Computed values

Crystal	Space group	Method	Remark	Energy relative to the composition-weighted average of AgAlO₂ and AuAlO₂ in their P63/mmc forms [meV/atom]
AgAu3Al4O8	Imm2	revTPSS	doubtful: it includes the strain energy of another functional's geometry	-7.458